{"compound": "Hf₆Al₃CN₂", "space_group": "C2/m", "method": "rev-vdW-DF2", "remark": "doubtful: it includes the strain energy of another functional's geometry", "excess enthalpy over a mechanical mixture of R3̄m Hf₂AlN and R3̄m Hf₂AlC [meV atom⁻¹]": -20.36}